Calculations on Sc2Ni3IrGe4 in P4mm with r2SCAN meta-GGA yield a density of 8.09 g/cm³, an energy above competing phases of 96 meV/atom, a cohesive energy of 5.05 eV/atom and a states at Fermi level of 0.64 per eV per atom.

With HSE06+D3, we obtain for Al2SiS in I-42d a volume of 20.9 Å³/atom.